Simulation summary

Bi3 S4 (R-3m), 2D form, 1 layer by optB86b-vdW (remark: doubtful) → work function 4.94 eV